Computed values

| Compound | System | Method | Remark | Result |
|---|---|---|---|---|
| gallium(III) nitride | aluminum–vacancy defect pair (Al(Ga)–V(Ga)), C1 geometry, q = -3 | PBEsol at r2SCAN's lattice | - | bond length Al-N (the shortest at the defect) 1.803 Å |
| zinc telluride | aluminum–nitrogen defect pair (Al(Zn)–N(Te)), q = 0, C3v | RPBE at r2SCAN's lattice | further local modes may be missing | bond length Al-N (at the defect, 64-site cell, one k-point) 1.882 Å |